Simulation summary

MgNiP₂O₇ [P1, triclinic] / r²SCAN+U / shear modulus 59 GPa / Young's modulus (Y) 152 GPa
ordered Hf₀.₅Zr₀.₅O₂ [I4̄m2, tetragonal] / r²SCAN / shear modulus 43 GPa / Young's modulus (Y) 120 GPa
Ba₇Ca₂Mn₅O₂₀ [R3̄m, rhombohedral] / r²SCAN / shear modulus 48 GPa / Young's modulus (Y) 124 GPa
Mn2HS [Cmcm] / r²SCAN / shear modulus 23 GPa / Young's modulus (Y) 55 GPa
Mn₃Pt [P6₃/mmc, hexagonal] / r²SCAN / shear modulus 66 GPa / Young's modulus (Y) 167 GPa
TiTaC2 [P63/mmc] / r²SCAN / shear modulus 151 GPa / Young's modulus (Y) 386 GPa
Ni₂SiO₆ [P3̄1m, trigonal] / r²SCAN+U+rVV10 / shear modulus 175 GPa / Young's modulus (Y) 437 GPa
NaTaTeO₆ [Imma, orthorhombic] / r²SCAN / shear modulus 93.5 GPa / Young's modulus (Y) 225 GPa